revPBE0 predicts that a Cd_{Zn} center in BeZn₃Te₄ in P4̄3m (1 of 12 replaced) has a calculated widest gap near the Fermi level of 3.293 eV and a calculated gap between filled and empty levels of 3.293 eV.